Computed values

* AuAsOS [No. 4]: r²SCAN second-order elastic constant C$_{46}$ 1.8 GPa